Crystal & Space group & System & Theory & Remark & Result \\
\hline
Y4PdGa12 & Im-3m & (110) surface plane, outermost layer a half layer of Ga, subsurface 2 Ga and Y2Ga2 and, on the other side, outermost layer a half layer of Ga, subsurface Y2PdGa2 & DFT (r2SCAN) & - & mean surface energy 1.16 J/m²; mean tensile surface stress averaged over directions 1.0 N/m \\
Cu2CrS4 & I-42m & - & hybrid DFT (HSE06) & - & calculated layer band gap 1.25 eV \\
WSe1.767Te0.233 & P6_3/mmc & chemically disordered alloy & hybrid DFT (HSE06) & - & gaps to the conduction edge at other points (K) 1.72 eV \\
monoclinic zirconia & P2_1/c & diffusion of interstitial W, 2+ charge state & hybrid DFT (HSE06) & - & migration barrier (along [1 0 1]) 3.20 eV \\
VPt3 & Pm-3m & - & DFT (r2SCAN) & - & sizes of spin moments (with spin-orbit coupling, V) 1.68 μB; net spin moment (with spin-orbit coupling) 1.42 μB per formula unit \\
HfZrO4 & Pc & Al on Hf's site next to C on O's site, an ordered alloy & hybrid DFT (HSE06) & shallow levels aren't counted & lowest stable charge -3 e \\
In4Sn3O12 & P1 & missing Sn atom, Wyckoff 1a (0.26, 0.08, 0.54), at the chemical potential limit that most favors the defect & r2SCAN with HSE06 band edges & further charges may be stable & formation energy with Fermi level at valence band top (charge +4) 2.08 eV; formation energy with Fermi level at valence band top (charge +3) 2.82 eV; formation energy with Fermi level at valence band top (charge +2) 3.71 eV; formation energy with Fermi level at valence band top (charge +1) 4.50 eV; formation energy with Fermi level at valence band top (charge 0) 6.14 eV; formation energy with Fermi level at valence band top (charge -1) 8.33 eV \\
stannite Cu2ZnGeSe4 & I-42m & Zn on Cu's site & hybrid DFT (HSE06) & - & transition level above valence band (+1/0) 0.93 eV; transition level below conduction band (+1/0) 0.00 eV \\
Cs2GeCl6 & Fm-3m & interstitial Cs, in the growth that favours it most & r2SCAN+rVV10 with HSE06 band edges & further charges may be stable & formation energy with Fermi level in mid gap 0.99 eV \\
skutterudite iridium triphosphide & - & (310) surface plane, outermost layer a half layer of Ir, subsurface P & DFT (r2SCAN) & - & outer atoms move out from slab middle (Ir) -0.30 Å \\
type-II clathrate germanium & - & native Ge interstitial, optimal growth conditions for forming the defect & r2SCAN with HSE06 band edges & further charges may be stable & formation energy with Fermi level at valence band top (charge +2) 0.43 eV; formation energy with Fermi level at valence band top (charge +1) 1.69 eV; formation energy with Fermi level at valence band top (charge 0) 2.59 eV \\
Sr2Ca3Sb4 & P2_1/c & (100) surface plane, outermost layer Sb, subsurface Sr, from the bulk band edges & hybrid DFT (HSE06) & - & electron affinity 4.2 eV \\